Computed values

Task: estimate the HSE06+D3(BJ) result for PtNiSe₄ in P2/m, no. 10.
Answer: volume 18 Å³/atom

Task: estimate the MS1 result for Sm₂SbO₂ in I4/mmm, no. 139.
Answer: density of states within about 0.2 eV of the Fermi level 1.604 states/eV per atom, spin polarisation near the Fermi level 91.91 % and largest spin moment on one atom 5.062 μB

Task: estimate the r2SCAN result for FeCo₂AlC in P4/mmm, no. 123 ((100) biaxial strain, ε = +1%).
Answer: magnetic moment 0.8 μB/atom

Q: What does PBEsol+SOC give for Fe₂CoMn₂Ni in P4mm, no. 99?
A: The magnetic moment is 2.3 μB/atom.

Q: What does PBEsol give for TiAuZnAl in Pmmm, no. 47?
A: The bulk modulus is 135 GPa.

Task: estimate the HSE06 result for Ba₄SrAu₂O₈ in I4/mmm, no. 139.
Answer: computed band gap 2.8 eV

Q: What does PET-MAD-S 1.6 (machine-learned potential) give for MgHgTeSe in Cm?
A: The formation energy is -0.8 eV/atom.

Task: estimate the PBEsol result for Hf₂RhAu₃ in P4mm, no. 99 (+0.5% strain applied along the [110] axis).
Answer: density of states within about 0.2 eV of the Fermi level 0.446 states/eV per atom, energy relative to the unstrained cell 0.350 meV/atom and uniaxial stress, positive in tension 1.335 GPa